DFT results

## clean Ir(111) surface, surface Ir atom (bonded to 9 Ir, and to N of the adsorbate; level with the adsorbate-free surface's top heavy atom) beside intact adsorbed pyrrole, coverage 0.98 per nm²
r2SCAN+rVV10 results
shortest Ir–Ir bond length: 2.68 angstrom
longest Ir-Ir bond distance: 2.77 angstrom
interatomic distance of the Ir-N bond (substrate to adsorbate): 2.14 angstrom